First-principles data

Pt5Ga (P-62m) was studied in DFT-r2SCAN (remark: without LO-TO splitting), where its ω_max(Γ) equals 178 cm-1.
Within DFT-HSE06, CrB-type SiSr is found to have a lowest optical-branch frequency at the BZ center (negative for an imaginary mode) of 112.0 cm-1.
Within DFT-PBEsol, Al2GaH3K3Sb3 (Cm) is found to have a compression modulus of 27 GPa.
Ca3Mn2O5 (Immm) was studied in PET-OMat-S (machine-learned potential) (remark: without LO-TO splitting), where its ω_max(Γ) equals 637 cm-1.
Within rVV10, InGa5Se5S (Cm) (at 1 GPa) is found to have a lowest optical-branch frequency at the BZ center (negative for an imaginary mode) of 51.12 cm-1.
MoN3Sc (Ama2) (+4.5% biaxial strain in the (100) plane) was studied in DFT (LDA), where its calculated min. direct gap equals 1.446 eV.
Within PBEsol+D3, Li2Mg2SbBi (P4mm) is found to have a calculated bandgap energy of 0.37 eV.
Within DFT-r2SCAN, Al2PtTi (P4/mmm) is found to have an electronic density of states near the Fermi level (within about 0.2 eV) of 0.473 states/eV per atom, a mean Fermi speed of 5.058 10⁵ m/s, a shear modulus (VRH average) of 80.10 GPa, an E_VRH of 206.4 GPa, a stiffness matrix element C11 of 257.4 GPa and a stiffness matrix element C12 of 120.5 GPa.